First-principles data

1. Y2GeSe (I41/amd): DFT-HSE06 computed band gap 0.0 eV
2. Cs₂PtBr₂Cl₄ (I4/mmm): DFT-HSE06 computed band gap 2.6 eV
3. Sc₈C₂O (C2/m): DFT-r2SCAN computed band gap 0.0 eV
4. Na₂Ca₃PuO₆ (C2/m): DFT-HSE06 computed band gap 3.5 eV
5. ZrCoRu₂C (P4/mmm): DFT-r2SCAN computed band gap 0.0 eV
6. Sc2FePtC (P4/mmm): DFT-r2SCAN computed band gap 0.0 eV
7. Ni₁₅GaSi₄ (P4/mmm): DFT-r2SCAN computed band gap 0.0 eV
8. BaCuN (C2/c): DFT-HSE06 computed band gap 0.6 eV
9. Ce₂UN₃ (Immm): DFT-HSE06 computed band gap 0.0 eV
10. Li₄CoO₄ (P-1): DFT-HSE06 computed band gap 3.0 eV
11. Sr₂UNpS₆ (P2₁/c): DFT-HSE06 computed band gap 2.0 eV
12. LiBaHf₂F₁₁ (I4/m): DFT-HSE06 computed band gap 9.1 eV
13. C₁₀H₁₇Cl₅ORuS₂ (P-1): DFT-HSE06 computed band gap 4.1 eV
14. bismuth oxide (P4₂/nmc): DFT-HSE06 computed band gap 2.4 eV [lab value: Bi2O3 (α, monoclinic, P21/c): band gap = 2.8 eV]
15. Ca₅Si₃F (I4/mcm): DFT-HSE06 computed band gap 0.0 eV
16. pyrochlore lanthanum stannate: GW (G₀W₀@r2SCAN) computed band gap 4.9 eV [lab value: band gap = 4.3 eV (pyrochlore)]
17. FeScO₃ (P6₃/mmc): DFT-HSE06 computed band gap 3.0 eV
18. Ba₅In₂O₂ (C2/m): DFT-HSE06 computed band gap 0.0 eV
19. BiCrSe₃ (P2₁/m): DFT-HSE06 computed band gap 0.7 eV
20. C₁₆H₁₅N₃ (P-1): DFT-HSE06 computed band gap 3.0 eV
21. KGaAsH (P3m1): DFT-HSE06 computed band gap 1.9 eV
22. KHgF₃ (Pm-3m): DFT-r2SCAN computed band gap 1.1 eV
23. Rb₅ErHfMo₆O₂₄ (R-3c): DFT-HSE06 (remark: 4f levels left out) computed band gap 5.3 eV
24. Rb₂CaH₄ (I4/mmm): DFT-HSE06 computed band gap 4.4 eV
25. LiLa₂VO₆ (P-1): DFT-HSE06 computed band gap 4.5 eV
26. PbReO₄F (C2/m): DFT-HSE06 computed band gap 4.3 eV
27. SrAu₂Ge₂ (I4/mmm): DFT-r2SCAN computed band gap 0.0 eV
28. Cs₃Zn(NO₃)I₄ (Pnma): DFT-HSE06 computed band gap 4.5 eV
29. RbInGa₂Br₈ (P-3): DFT-HSE06 computed band gap 3.6 eV
30. Mg₁₃Ag₂ (P-1): DFT-r2SCAN computed band gap 0.0 eV
31. AcCuPuO₆ (C2): r2SCAN+U computed band gap 1.5 eV
32. RbTaBr₆ (F-43m): r2SCAN+rVV10 computed band gap 2.1 eV